First-principles data

At the LDA level, the intermetallic ScZrRuAg(110) surface (P4mm, tetragonal) (6.7 Å thick film) shows a work function φ of 4.15 eV.

At the HSEsol level, a (11-20) surface slab of scandium palladium silicide ScPdSi (~11 Å thick, indexed on the ordered crystal's axes) shows a work function φ of 4.26 eV.

At the HSE06 level, a neutral vacancy on the N sublattice (V_N) in calcium indium nitride Ca9In3N2 (P-3m1, trigonal) (28-atom simulation cell) shows a N(E) within ~0.4 eV of E_F of 0.696 states/eV per atom.

At the r²SCAN level, the (001) surface of Ru2Ir3Co2 (C2/m) (15.6 Å film) shows a net magnetization of 0.70 Bohr magnetons per atom.

At the r²SCAN level, a (10-10) surface slab of intermetallic Ni2InGa2 (thickness t ≈ 11 Å (ordered-cell indices), Zn substitution at the outermost Ga sites) shows a N(E) within ~0.2 eV of E_F of 0.460 states/eV per atom.

According to TM, the (100) surface of Hf2RuSi2 (P4/mbm) (18.8 Å film) has a work function φ of 4.15 eV.

According to r²SCAN, Cl replacing O (Cl_O) in ordered Mg0.75Zn0.25O (P-43m, cubic) (1 of 16 replaced) has a unit cell dimension a of 4.632 angstrom, a mean distance between the dopant and its 4 nearest neighbours of 2.406 angstrom and a ΔV_atom/V_atom of 5.144 %.

At the DD-RSH-CAM level, Ca substituting for Sr in SrAl4O7 (C2/c) (1 in 4) shows a calculated largest energy gap near the Fermi level of 8.116 eV and a calculated occupied-unoccupied gap of 8.116 eV. Experiment gives SrAl4O7 (C2/c) an optical gap of 5.11 eV (powder, doped with 15% Dy3+, combustion synthesis, UV absorption).

According to GGA-PBEsol, Pb substituting for In (5-fold site) in SrMgIn3 (I-4m2) (1 in 15) has a substitution energy E_sub of 0.29 eV.

At the r²SCAN level, the iridium bismuth oxide Ir2BiO6 (P-31m, trigonal) (remark: not the ground state) shows an average volume per atom of 12.8 Å^3/atom.

At the WC level, LaLuCu2O5 (Cm) shows a N(E) within ~0.4 eV of E_F of 0.242 states/eV per atom.

At the r²SCAN level, a (11-20) slab of vanadium molybdenum chromium nitride VMo2CrN4 (P3m1, trigonal) (6.9 Å thick film) shows a N(E) within ~0.2 eV of E_F of 0.610 states/eV per atom.

At the rev-vdW-DF2 level, the zinc mercury selenide Zn2HgSe3 (P1, triclinic) shows an average distance between Zn and its 2 nearest neighbours of 2.474 angstrom.

At the r²SCAN level, a neutral V vacancy in VPd2NiGe2 (P-4m2) (24-atom cell) shows a mean outward relaxation of the nearest neighbours around the defect of -0.113 angstrom and a maximum host-atom displacement Δr_max of 0.154 angstrom.

According to PET-OMAD-S+D3(BJ) (machine-learned potential), the indium aluminum antimonide InAl6Sb7 (R3m, rhombohedral) has a B_0 of 54 GPa.

At the PET-OMat-S (machine-learned potential) level, AuBi (P63/mmc) shows an enthalpy of formation of -0.04 eV per atom.

At the GGA-PBEsol level, the (010) surface of Y2ScAlO6 (P21/c) (5.5 Å film) shows a surface formation energy of 1.42 J m⁻².

At the SG4 level, a neutral vacancy on the Sc sublattice (V_Sc) (next to 2 Sc, 2 Si and 10 Zn) in scandium zinc silicide Sc2Zn3Si (Fmmm, orthorhombic) (36-atom simulation cell) shows a N(E) within ~0.4 eV of E_F of 0.533 states/eV per atom.

At the BEEF-vdW level, CaMg5Ga2 (Immm) shows a calculated bandgap energy of 0.00 eV.

According to HSE06, the yttrium scandium aluminum nitride YSc3Al2N6 (P-3m1, trigonal) has a calculated largest energy gap near the Fermi level of 1.344 eV and a calculated occupied-unoccupied gap of 1.344 eV.

At the HSE12s level, a neutral Ir-on-Ga antisite (Ir_Ga) (10-fold site) in intermetallic ScIr2Ga4 (R-3m, rhombohedral) (49-atom simulation cell) shows a N(E) within ~0.4 eV of E_F of 0.327 states/eV per atom.

At the r²SCAN+D3(BJ)-ATM level, BrHSZr (R3m, rhombohedral) shows a direction-averaged hole mass m_h (harmonic mean) of 1.024 m_0.

At the BLYP+D3(BJ) level, the potassium lithium lanthanum iodide KLi2LaI6 (R3, rhombohedral) shows an enthalpy of formation of -1.95 eV per atom.

According to HISS+SOC, the (010) surface of La2Fe2Al2C (C2/m) (10.5 Å film) (remark: doubtful: it includes the strain energy of another functional's geometry) has a surface formation energy of 1.64 J m⁻².

According to GGA-PBEsol, Ni8SnAs2 (P-1) has a wavenumber of the lowest-lying optical phonon at the Brillouin zone centre (negative if imaginary) of 59.94 cm⁻¹.

At the r²SCAN level, a neutral vacancy on the Zn sublattice (V_Zn) (site 3 of 3) in intermetallic Mn2Zn5Ga (Pbam, orthorhombic) (32-atom simulation cell) shows a N(E) within ~0.4 eV of E_F of 0.408 states/eV per atom, a spin polarisation near the Fermi level of -36.89 %, a net spin magnetisation per cell of 25.93 Bohr magnetons and a maximum local spin moment of 3.659 Bohr magnetons.

According to r²SCAN, a (10-11) slab of lanthanum yttrium oxide LaYO3 (P6/mmm, hexagonal) (4.0 Å thick film) has an E_vac − E_CBM of 1.07 eV.

According to HSE06, the Ba2PSbSn(100) surface (P21/m, monoclinic) (22.1 Å thick film) has a calculated minimum direct band gap of 0.639 eV.

According to HSE06, a neutral vacancy on the Nb sublattice (V_Nb) (site 4 of 4) in CHf2N5Nb4 (P3m1, trigonal) (48-atom supercell, referenced to the pure elements) (remark: doubtful: it includes the strain energy of another functional's geometry) has an E_f of 2.97 eV.

At the AM05 level, a neutral Hf-on-Mo antisite (Hf_Mo) in intermetallic Hf2MoPd (Fm-3m, cubic) (32-atom supercell, referenced to the pure elements) (remark: doubtful: it includes the strain energy of another functional's geometry) shows an E_f of 1.21 eV.

At the PET-OMat-S (machine-learned potential) level, the strontium nickel phosphide SrNi4P2 (P42/mnm, tetragonal) shows an elastic modulus C44 of 89.01 GPa, a ν_VRH of 0.276, a longitudinal wave velocity of the polycrystalline aggregate of 5.802 km/s, a shear sound speed (polycrystalline) of 3.229 km/s and a Debye temperature from elastic wave velocities of 447.7 K.

According to HISS, Sn replacing Al (Sn_Al) in aluminum bismuth sulfide AlBiS2 (C2/m, monoclinic) (1 of 8 replaced) has a N(E) within ~0.4 eV of E_F of 0.078 states/eV per atom.